Computed values

CaNi2Ga9 (P6/mmm); DFT (r2SCAN); formation enthalpy: -0.27 eV per atom
Mg5InSn2 (Immm); DFT (r2SCAN); formation enthalpy: -0.07 eV per atom